Within r2SCAN+U, KNi2CoO6 (space group Cmcm, orthorhombic) is found to have a lowest directional κL at room temperature (r²SCAN+U) of 2.13 W/m·K, a κ_lat anisotropy (most conductive over least conductive direction) at room temperature calculated with r2SCAN+U of 27.3, a mode-averaged phonon linewidth normalized by frequency at room temperature in r2SCAN with a Hubbard U correction of 0.7 %, a four-phonon contribution to the total scattering rate of heat-carrying phonons at room temperature (BTE, r2SCAN+U) of 9 %, a largest principal value of the r2SCAN+U BTE lattice thermal conductivity tensor at room temperature of 57.94 W/m·K and a MFP above which phonons contribute half of κL at room temperature from the Boltzmann transport equation with r²SCAN+U of 41.2 nm.